tetragonal Sc₄Y₅Mg (No. 123), (1 1 0) surface, 4.9-Å-thick slab | HISS (remark: doubtful: it includes the strain energy of another functional's geometry) | surface energy per unit area: 0.9 J/m^2
monoclinic Ca₅SrS₆ (No. 12), (0 1 0) surface, 18.1-Å-thick slab | HSE06 | surface energy per unit area: 1.0 J/m^2
V2MnPd8 (C2/m), (001) surface, 11.7 Å film | SevenNet-l3i5 (machine-learned potential) | surface energy per unit area: 1.5 J/m^2
tetragonal Tl₂PdBr₂Cl₄ (No. 139), (1 0 0) surface, 10.4-Å-thick slab | SevenNet-l3i5 (machine-learned potential) | surface energy per unit area: 0.0 J/m^2
orthorhombic GaLiK₂As₂ (No. 64), (1 1 0) surface, 14.4-Å-thick slab | MACE-MPA-0 (machine-learned potential) | surface energy per unit area: 0.4 J/m^2
orthorhombic CuScB (No. 63), (1 0 0) surface, 6.8-Å-thick slab | r²SCAN | surface energy per unit area: 2.3 J/m^2
OsAl (Pm-3m), (110) surface, 6.4 Å film | HSE06 (remark: doubtful: it includes the strain energy of another functional's geometry) | surface energy per unit area: 2.7 J/m^2
tetragonal GaNi₂Ti (No. 123), (1 1 0) surface, 8.5-Å-thick slab | PET-OMat-S (machine-learned potential) | surface energy per unit area: 1.3 J/m^2
B27 FeB, (0 0 1) surface, 4.0-Å-thick slab | PET-OMat-S (machine-learned potential) | surface energy per unit area: 2.8 J/m^2
TaV2Ru (F-43m), (110) surface, 4.3 Å film | r²SCAN+SOC (remark: doubtful: it includes the strain energy of another functional's geometry) | surface energy per unit area: 2.7 J/m^2
Ba4SbS2 (Cmcm), (110) surface, 8.9 Å film | PBEsol | surface energy per unit area: 0.5 J/m^2
Ba2Pd6AlSb (R-3m), (11-20) surface, 6.8 Å film | HSE06 (remark: doubtful: it includes the strain energy of another functional's geometry) | surface energy per unit area: 0.8 J/m^2
tetragonal Ni₄Si (No. 87), (1 1 0) surface, 7.7-Å-thick slab | PET-OMAD-S (machine-learned potential) | surface energy per unit area: 2.6 J/m^2
tetragonal ScYSi (No. 139), (1 0 0) surface, 8.3-Å-thick slab | r²SCAN | surface energy per unit area: 1.4 J/m^2
tetragonal Sn₂YMg (No. 139), (1 0 0) surface, 4.5-Å-thick slab | LDA (remark: doubtful: it includes the strain energy of another functional's geometry) | surface energy per unit area: 0.9 J/m^2
monoclinic Pb₄MgSe₅ (No. 12), (0 1 0) surface, 8.4-Å-thick slab | r²SCAN+rVV10+SOC (remark: doubtful: it includes the strain energy of another functional's geometry) | surface energy per unit area: 0.4 J/m^2